DFT results

BaLaAlO4 (Imma) | GGA-PBEsol | calculated minimum direct band gap: 2.130 eV
Rb3OsS4 (I4/mmm) | PBEsol+SOC | magnetic moment per atom: 0.04 Bohr magnetons per atom
W4S2Te3Se3 (Pm) | rVV10 | softest optical mode frequency at q = 0 (negative if unstable): 21.02 cm-1
Fe7Al (I4/mmm) | MACE-MPA-0 (machine-learned potential) | shear modulus (VRH average): 86.80 GPa | polycrystalline Young's modulus (Hill): 224.6 GPa | elastic modulus C11: 320.3 GPa | elastic modulus C12: 75.36 GPa | elastic modulus C13: 150.5 GPa | elastic modulus C33: 239.8 GPa
2H-tungsten diselenide, +1.12% shear deformation between [1-100] and [11-20] | DD-RSH-CAM | absorption edge at α = 10 μm⁻¹: 2.122 eV | R at 589 nm: 38.58 % | real refractive index (589 nm): 4.232 | k at 589 nm: 0.433 | real refractive index (193 nm): 2.285 | k at 193 nm: 2.732; vs lab value: unstrained WSe2 (P63/mmc): refractive index = 4.5 (at 589 nm, only one index listed)
Nb4Pd3PtSi8 (I-42m) | N12 (remark: doubtful: it includes the strain energy of another functional's geometry) | E_form: -0.70 eV/atom
Cs2NbVS4 (P-6m2) | r²SCAN | elastic modulus C44: 39.59 GPa | Hill-averaged Poisson ratio: 0.234 | polycrystalline longitudinal sound velocity: 5.087 km s⁻¹ | polycrystalline shear wave velocity: 2.996 km s⁻¹ | Debye temperature from elastic constants: 352.6 K
N-niobium pentoxide, (001) plane strained biaxially by -3.6%, remaining dimensions unchanged | HSE06 | nearest-neighbor distance averaged over all atoms: 1.826 Å | distance from oxygen to the closest atom in its first coordination shell: 1.727 Å | longest O bond length in the first coordination shell: 1.960 Å